DFT results

Compound, Symmetry, Case, Functional, Remark, Result
tetragonal Al2CS, I-42d, -, MS2, doubtful, directionally averaged hole effective mass (harmonic mean) 0.523 m_e
tetragonal Ac2HfN2Te2, I4/mmm, -, PBEsol, -, enthalpy of formation -1.64 eV per atom
tetragonal Ag3GaTe4, I-42m, -, r2SCAN, -, C33 56.04 GPa; C44 11.00 GPa; Poisson's ratio ν_H in the Hill approximation 0.424
rhombohedral Ga5Al2P4Sb3, R3m, -, PBEsol, -, enthalpy of formation -0.20 eV per atom
orthorhombic Ir4AgCu, Amm2, -2.4% uniaxial strain parallel to [010], HSE06, -, mean density of states in a window of roughly ±0.2 eV centred on E_F 0.634 states/eV per atom; E_strained − E_unstrained 9.228 meV atom⁻¹; uniaxial normal stress (compression negative) -9.006 GPa
monoclinic La2TaNbO8, C2, +1.6% biaxial strain parallel to (100), r2SCAN, -, cell volume per atom 14.1 A^3/atom
triclinic C4N5Se3, P-1, at 4.5 GPa, r²SCAN+D3(BJ), -, mean density of states in a window of roughly ±0.4 eV centred on E_F 0.149 states/eV per atom
monoclinic AgCu2Ru5, Cm, -, PBEsol, -, cell volume per atom 13.3 A^3/atom
tetragonal La5As4P, I4/mmm, -, SCAN+rVV10, -, mean density of states in a window of roughly ±0.2 eV centred on E_F 0.043 states/eV per atom
tetragonal NpNi2Si2, I4/mmm, -, PET-OMat-S (machine-learned potential), -, cell volume per atom 14.9 A^3/atom
monoclinic C2HgN2O2, C2/m, -, r²SCAN+D3(BJ), -, conduction-band effective mass 2.17 m_e
hexagonal SrRhO3, P63/mmc, -, WC, -, cell volume per atom 13.0 A^3/atom